Calculated properties

| Compound | Method | Remark | Barrier to pass through the sheet from where it lands [eV] |
|---|---|---|---|
| Ir adatom on suspended graphene containing a divacancy (DV) | rev-vdW-DF2 on r2SCAN+rVV10 geometries | not checked against measurements; leaving the opening costs more | 0.77 |